First-principles data

Within r2SCAN, Na2PtHg (space group Fm-3m) is found to have a net spin moment of 0.00 Bohr magnetons per atom. BaCdSn (space group P63/mmc) was studied in r2SCAN, where its net spin moment equals 0.00 Bohr magnetons per atom. Within r2SCAN+U, CrNb2O6 (space group Cmc21) is found to have a net spin moment of 0.00 Bohr magnetons per atom. RbScSe2 (space group R-3m) was studied in PBE, where its net spin moment equals 0.00 Bohr magnetons per atom. Within r2SCAN, Fe9Ge3O16 (space group Pm) is found to have a net spin moment of 1.00 Bohr magnetons per atom. Within PBE, Sr3MoO6 (space group P21/c) is found to have a net spin moment of 0.00 Bohr magnetons per atom. Within PBE, TaRu3B (space group Pm-3m) is found to have a net spin moment of 0.00 Bohr magnetons per atom. WCl3 (space group R-3) was studied in r2SCAN+U, where its net spin moment equals 0.00 Bohr magnetons per atom.